{"formula": "monoclinic MgSc2HfN4 (magnesium scandium hafnium nitride)", "sg": "P2/m, #10", "xc": "PET-MAD-S 1.6 (machine-learned potential)", "ΔE_f [eV atom⁻¹]": -1.97}
{"formula": "tetragonal intermetallic V2CuAl2Ga", "sg": "I4/mmm, #139", "xc": "DFT (PBEsol)", "ΔE_f [eV atom⁻¹]": -0.20}
{"formula": "orthorhombic Cs6O2ClBr", "sg": "Cmmm, #65", "xc": "DFT (LDA)", "remark": "doubtful: it includes the strain energy of another functional's geometry", "ΔE_f [eV atom⁻¹]": -1.53}
{"formula": "tetragonal intermetallic Pt5Mn", "sg": "P4/mmm, #123", "xc": "PET-OMat-S (machine-learned potential)", "remark": "not the ground state", "ΔE_f [eV atom⁻¹]": -0.17}
{"formula": "monoclinic intermetallic BaMgAu2Zn", "sg": "C2, #5", "xc": "DFT (r2SCAN)", "ΔE_f [eV atom⁻¹]": -0.60}
{"formula": "B-ditantalum pentoxide", "xc": "DFT (PBEsol)", "ΔE_f [eV atom⁻¹]": -2.91, "measured": "Ta2O5 (β, orthorhombic): formation enthalpy = -2047.3 kJ/mol"}
{"formula": "trigonal Ti3S2Se2Te2", "sg": "P3m1, #156", "xc": "DFT (LDA)", "remark": "doubtful: it includes the strain energy of another functional's geometry", "ΔE_f [eV atom⁻¹]": -0.93}
{"formula": "cubic intermetallic Rh7Co", "sg": "Fm-3m, #225", "xc": "mBEEF", "remark": "not the ground state; doubtful: it includes the strain energy of another functional's geometry", "ΔE_f [eV atom⁻¹]": 0.01}
{"formula": "rhombohedral intermetallic Ni2CuAl4", "sg": "R3m, #160", "xc": "DFT (PBEsol)", "ΔE_f [eV atom⁻¹]": -0.19}
{"formula": "C6H8N2O2Se", "sg": "P21/c", "xc": "rVV10", "ΔE_f [eV atom⁻¹]": -0.16}
{"formula": "BeZrIrAl", "sg": "P-42m", "xc": "r2SCAN-L", "remark": "doubtful: it includes the strain energy of another functional's geometry", "ΔE_f [eV atom⁻¹]": -0.52}
{"formula": "tetragonal intermetallic MoPt4", "sg": "I4/mmm, #139", "xc": "DFT (r2SCAN)", "ΔE_f [eV atom⁻¹]": -0.21}
{"formula": "cubic Cs2PbF6 (cesium lead fluoride)", "sg": "Fm-3m, #225", "xc": "TM", "remark": "doubtful: it includes the strain energy of another functional's geometry", "ΔE_f [eV atom⁻¹]": -2.50}
{"formula": "orthorhombic CsMg2Cd2As3 (cesium magnesium cadmium arsenide)", "sg": "Pmmm, #47", "xc": "WC", "ΔE_f [eV atom⁻¹]": -0.47}
{"formula": "rhombohedral In2CF2", "sg": "R-3m, #166", "xc": "RPA@r2SCAN", "ΔE_f [eV atom⁻¹]": -0.87}
{"formula": "tetragonal zirconium(IV) selenide", "sg": "P4/nmm, #129", "xc": "DFT (PBEsol)", "ΔE_f [eV atom⁻¹]": -1.12}
{"formula": "triclinic Pb2SnSi3C6", "sg": "P1, #1", "xc": "hybrid DFT (HSE06)", "ΔE_f [eV atom⁻¹]": 0.88}
{"formula": "BiCl5", "sg": "P63/mmc", "xc": "r2SCAN+D3(BJ)", "ΔE_f [eV atom⁻¹]": -0.63}
{"formula": "trigonal InAl6BN8", "sg": "P3m1, #156", "xc": "PET-OMat-S (machine-learned potential)", "ΔE_f [eV atom⁻¹]": -1.05}
{"formula": "tetragonal MnRu4Ge3 (manganese ruthenium germanide)", "sg": "I4/mmm, #139", "xc": "vdW-DF-C09", "remark": "doubtful: it includes the strain energy of another functional's geometry", "ΔE_f [eV atom⁻¹]": -0.17}
{"formula": "Mo2RhAl", "sg": "P4/mmm", "xc": "DFT (r2SCAN)", "ΔE_f [eV atom⁻¹]": -0.17}
{"formula": "orthorhombic intermetallic Ni3In2", "sg": "Fddd, #70", "xc": "DFT (r2SCAN)", "ΔE_f [eV atom⁻¹]": 0.13}
{"formula": "orthorhombic intermetallic Pt5Ti2Al7", "sg": "Cmmm, #65", "xc": "DFT (r2SCAN)", "ΔE_f [eV atom⁻¹]": -0.90}
{"formula": "orthorhombic Pb2MgHgTe4 (lead magnesium mercury telluride)", "sg": "Cmmm, #65", "xc": "DFT (PBEsol)", "ΔE_f [eV atom⁻¹]": -0.34}